DFT results

A surface N atom (bonded to 5 Ti, and to Al of the adsorbate; level with the adsorbate-free surface's top heavy atom) beside the adsorbed product of the step AlMe3 → AlMe2* + Me* on bare TiN(100) (coverage 0.86 per nm²) was studied in r2SCAN+rVV10 (remark: the program warned about the relaxation's electronic state; the product may have lower forms), where its shortest N-Ti bond distance equals 2.10 Å, its longest N–Ti bond equals 2.24 Å and its d(N–Al_ads) equals 1.92 Å.